Compound & Space group & Case & Functional & Result \\
\hline
RhPd3Te6 & R3 & - & GGA-PBEsol & lattice constant a 7.071 Å; lattice constant c 16.15 Å \\
ordered GeS0.125Se0.75Te0.125 & Cm & - & r2SCAN+rVV10 & lattice constant a 22.08 Å; lattice constant b 7.665 Å; lattice constant c 9.045 Å \\
Zr6B2CS3 & C2/m & - & r²SCAN & lattice constant a 15.84 Å; lattice constant b 3.504 Å; lattice constant c 7.307 Å; density 5.788 g/cm³; mean distance to the nearest neighbour 2.451 Å; β of the conventional cell 106.7 ° \\
BaSr2AlO4F & I4/mcm & Y_Sr, 1 in 8 & HSE & lattice constant a 6.884 Å; lattice constant c 11.14 Å; mean distance from the doped site to its 8 nearest neighbours 2.530 Å; change in volume per atom -1.063 % \\